First-principles data

a vacancy of S beside a vacancy of S in free-standing monolayer PdS2 (pentagonal) by r2SCAN+rVV10 with spin–orbit coupling (remark: such values missed their lab check) → (+/0) thermodynamic transition level above the valence band edge -0.11 eV, donor ionization energy (+/0) 1.53 eV, ε(+1/0) vs. vacuum -5.86 eV, acceptor ionization energy (0/−) 1.25 eV, (0/−) thermodynamic transition level below the conduction band edge 0.16 eV, ε(0/-1) vs. vacuum -4.49 eV
Pt adatom defect in free-standing monolayer MoS2 (2H phase) by dielectric-dependent range-separated hybrid r2SCAN (remark: such values missed their lab check) → (+/0) thermodynamic transition level above the valence band edge 0.27 eV, donor ionization energy (+/0) 2.48 eV, ε(+1/0) vs. vacuum -6.39 eV
interstitial cobalt within the layer of free-standing single-layer 2H-WSe2 by r2SCAN+rVV10 with spin–orbit coupling (remark: the same atoms are lower as another defect; such values missed their lab check) → (+/0) thermodynamic transition level above the valence band edge -0.26 eV, donor ionization energy (+/0) 1.67 eV, ε(+1/0) vs. vacuum -5.35 eV, acceptor ionization energy (0/−) 0.79 eV, (0/−) thermodynamic transition level below the conduction band edge 0.63 eV, ε(0/-1) vs. vacuum -4.30 eV
amorphous HfSiO4 with one added Al atom, mean of per-cell minimum-energy sites by r2SCAN+rVV10 on r2SCAN geometries (remark: not checked against measurements; a learned potential made the glass; a charge between them is left out, as it didn't stay on the guest) → (3+/+) thermodynamic transition level above the valence band edge 3.28 eV
Sb_Mo point defect in suspended monolayer 2H-MoTe2 by DFT-HSE06 (remark: the defect holds the carrier little better than the perfect sheet does; such values missed their lab check) → (−/2−) thermodynamic transition level above the valence band edge 1.65 eV, (−/2−) thermodynamic transition level below the conduction band edge -0.08 eV, ε(-1/-2) vs. vacuum -3.57 eV
zircon-type ZrSiO4, As_O defect by DFT-HSE06 (remark: an unsure finite-size correction; the host's gap may be too narrow; not checked against measurements) → (5+/3+) thermodynamic transition level above the valence band edge 2.51 eV, (5+/3+) thermodynamic transition level below the conduction band edge 3.93 eV
4H-carborundum, N_C–O_i, lowest-energy structure taken separately for each charge by DFT-HSE06 (remark: its two charges lie on unlike sites or axes; not checked against measurements) → (+/−) thermodynamic transition level above the valence band edge 1.89 eV, d(E_T − E_V)/dp, +1/-1 level 1 meV/GPa, pressure coefficient of the depth of the (+1/-1) charge transition level below the conduction band edge 1 meV/GPa
monoclinic gallia, Cu_i defect by DD-RSH-CAM + a hydrogenic model with r2SCAN's band mass (remark: a lower state may be missing; less sure for a partly filled d or f shell; the host's gap may be too wide; this method missed its lab check) → (+/0) thermodynamic transition level above the valence band edge 5.71 eV, donor ionization energy (+/0) 0.03 eV
extra indium atom in amorphous hydrogenated silicon carbide (a-SiC:H) with H content of 42%, mean of per-cell minimum-energy sites by r2SCAN+rVV10 on r2SCAN geometries (remark: not checked against measurements; the glass is a bond-switching model) → (+/0) thermodynamic transition level above the valence band edge 1.51 eV
cristobalite-like germanium(IV) selenide [I-42d], H_i defect by DFT-HSE06 (remark: the host's gap may be too narrow; not checked against measurements) → (+/−) thermodynamic transition level above the valence band edge 1.57 eV, (+/−) thermodynamic transition level below the conduction band edge 0.90 eV
elemental silicon, Cu_i defect by DFT-HSE06 (remark: a lower state may be missing; a less sure level; may be too deep; less sure for a partly filled d or f shell; this method missed its lab check) → (+/0) thermodynamic transition level above the valence band edge 1.04 eV, donor ionization energy (+/0) 0.10 eV; vs expt.: Si (Fd-3m): defect level below the conduction band 0.15 eV (for Cu, donor, interstitial Cu)
gallium(III) nitride, N_Ga defect, net magnetization 0 μB (q = +2), 1 μB (q = +1), metastable geometry for q = +1 by DD-r2SCAN → (2+/+) thermodynamic transition level above the valence band edge 1.18 eV, (2+/+) thermodynamic transition level below the conduction band edge 2.51 eV
α-quartz silicon dioxide, V_O defect, M_tot = 0 μ_B at q = 0, M_tot = 1 μ_B at q = -1 by DFT-HSE06 (remark: the same atoms are lower as another defect) → acceptor ionization energy (0/−) 7.75 eV, (0/−) thermodynamic transition level below the conduction band edge 0.08 eV
magnesium aluminum oxide spinel, C_O defect by DD-RSH-CAM (remark: the host's gap may be too wide) → (−/2−) thermodynamic transition level above the valence band edge 6.73 eV, (−/2−) thermodynamic transition level below the conduction band edge 2.50 eV
α-Al2O3 [R-3c], interstitial Ti by G0W0@r2SCAN + r2SCAN relaxation energies (remark: a lower state may be missing; the guest may have taken a host atom's site; less sure for a partly filled d or f shell; an unsure finite-size correction; the host's gap may be too narrow; not converged with the cell's size; not checked against measurements) → (4+/3+) thermodynamic transition level above the valence band edge 3.52 eV
zinc telluride, Sb_Zn defect by G0W0@r2SCAN + r2SCAN+rVV10 relaxation energies (remark: spin-orbit coupling matters here, and is left out; a charge may not be stable; not converged with the cell's size; not checked against measurements) → (2+/+) thermodynamic transition level above the valence band edge 0.18 eV, (−/2−) thermodynamic transition level above the valence band edge 2.46 eV
an extra Co atom in hydrogenated amorphous silicon carbonitride (SiCN:H) with 39% H, mean over cells' lowest sites by DFT-r2SCAN (remark: not checked against measurements; the glass is a bond-switching model) → (2+/+) thermodynamic transition level above the valence band edge 0.17 eV, (+/0) thermodynamic transition level above the valence band edge 1.62 eV, acceptor ionization energy (0/−) 2.41 eV
tetragonal germanium oxide, F_i defect by r2SCAN with HSE06 band edges (remark: a lower state may be missing; the host's gap may be too narrow; the carriers probably lie mostly on the host's atoms) → (+/−) thermodynamic transition level above the valence band edge 2.28 eV, (+/−) thermodynamic transition level below the conduction band edge 1.48 eV
S interstitial defect inside an unsupported 2H-WS2 monolayer with 4% in-plane biaxial tensile strain by rev-vdW-DF2 (remark: the same atoms are lower as another defect; one charge is never the lowest in HSE06 (negative U); such values missed their lab check) → acceptor ionization energy (0/−) 1.57 eV, (0/−) thermodynamic transition level below the conduction band edge -0.56 eV, ε(0/-1) vs. vacuum -4.17 eV
Te-for-P substitution in suspended monolayer black phosphorus by rev-vdW-DF2 (remark: such values missed their lab check) → (+/0) thermodynamic transition level above the valence band edge 0.08 eV, donor ionization energy (+/0) 0.70 eV, ε(+1/0) vs. vacuum -5.07 eV, acceptor ionization energy (0/−) 0.91 eV, (0/−) thermodynamic transition level below the conduction band edge -0.13 eV, ε(0/-1) vs. vacuum -4.24 eV
CuAu-ordered GaAlAs2, P_Ga defect, alloy with ordered site occupancies by DD-RSH-CAM → (2+/+) thermodynamic transition level above the valence band edge 0.82 eV, (2+/+) thermodynamic transition level below the conduction band edge 1.22 eV, (+/0) thermodynamic transition level above the valence band edge 1.14 eV, donor ionization energy (+/0) 0.89 eV, acceptor ionization energy (0/−) 1.78 eV, (0/−) thermodynamic transition level below the conduction band edge 0.25 eV
P on Se's site in free-standing monolayer MoSSe (Janus 2H) by r2SCAN+rVV10 with spin–orbit coupling (remark: such values missed their lab check) → (+/0) thermodynamic transition level above the valence band edge -0.34 eV, donor ionization energy (+/0) 1.94 eV, ε(+1/0) vs. vacuum -6.15 eV, acceptor ionization energy (0/−) 0.47 eV, (0/−) thermodynamic transition level below the conduction band edge 1.13 eV, ε(0/-1) vs. vacuum -5.35 eV
bixbyite indium sesquioxide, Se_O defect by DFT-HSE06 (remark: an unsure finite-size correction; the carriers may be the host's own; a charge may not be stable; the host's gap may be too narrow) → (6+/4+) thermodynamic transition level above the valence band edge 0.60 eV, (6+/4+) thermodynamic transition level below the conduction band edge 2.01 eV
gallium(III) arsenide, Si_i defect by G0W0@r2SCAN + r2SCAN relaxation energies (remark: a lower state may be missing; the guest may have taken a host atom's site; spin-orbit coupling matters here, and is left out; not converged with the cell's size; not checked against measurements) → (2+/0) thermodynamic transition level above the valence band edge 0.95 eV
c-boron nitride, O_i defect by G0W0@r2SCAN + r2SCAN relaxation energies (remark: a lower state may be missing; the host's gap may be too narrow; not converged with the cell's size; not checked against measurements) → (+/0) thermodynamic transition level above the valence band edge 1.87 eV
rhombohedral aluminum trifluoride, Fe_Al defect by DFT-HSE06 (remark: less sure for a partly filled d or f shell; the carriers may be the host's own; a charge may not be stable; the host's gap may be too narrow; this method missed its lab check) → (+/0) thermodynamic transition level above the valence band edge 0.96 eV, donor ionization energy (+/0) 9.57 eV
cubic boron monoarsenide, Ti_i defect by DFT-HSE06 (remark: a lower state may be missing; less sure for a partly filled d or f shell; a charge may not be stable; this method missed its lab check) → (2+/+) thermodynamic transition level above the valence band edge 0.26 eV, (2+/+) thermodynamic transition level below the conduction band edge 1.57 eV
zinc-blende GaSb [F-43m], C on Sb's site by HSE06 + a hydrogenic model with r2SCAN's band mass (remark: an unsure finite-size correction; spin-orbit coupling matters here, and is left out; not checked against measurements) → acceptor ionization energy (0/−) 0.02 eV, (0/−) thermodynamic transition level below the conduction band edge 0.86 eV
monoclinic hafnium dioxide [P21/c], Mo_i defect by DFT-HSE06 (remark: a lower state may be missing; less sure for a partly filled d or f shell; a charge may not be stable; an unsure finite-size correction; the carriers may be the host's own; the host's gap may be too narrow; this method missed its lab check) → (6+/5+) thermodynamic transition level above the valence band edge 0.27 eV, (6+/5+) thermodynamic transition level below the conduction band edge 5.42 eV
zinc-blende GaP [F-43m], Cr on Ga's site by DD-RSH-CAM (remark: less sure for a partly filled d or f shell; a charge may not be stable; this method missed its lab check) → (+/0) thermodynamic transition level above the valence band edge 0.11 eV, donor ionization energy (+/0) 2.20 eV, (−/2−) thermodynamic transition level above the valence band edge 2.29 eV, (−/2−) thermodynamic transition level below the conduction band edge 0.02 eV; vs expt.: GaP (F-43m): defect level above the valence band 0.5 eV (for Cr, donor (0/+), substitutional on cation site), defect level above the valence band 1.85 eV (for Cr, double acceptor (2-/-), substitutional on cation site), defect level below the conduction band 0.5 eV (for Cr, second acceptor, substitutional, photo-ESR)
aluminium arsenide, Cr_Al defect by r2SCAN with HSE06 band edges (remark: less sure for a partly filled d or f shell; this method missed its lab check) → (+/0) thermodynamic transition level above the valence band edge 0.56 eV, donor ionization energy (+/0) 1.53 eV, acceptor ionization energy (0/−) 1.32 eV, (0/−) thermodynamic transition level below the conduction band edge 0.77 eV
polar orthorhombic zirconium oxide, B_i defect by DFT-HSE06 (remark: a lower state may be missing; the host's gap may be too narrow; this method missed its lab check) → (3+/−) thermodynamic transition level above the valence band edge 4.18 eV, (3+/−) thermodynamic transition level below the conduction band edge 1.35 eV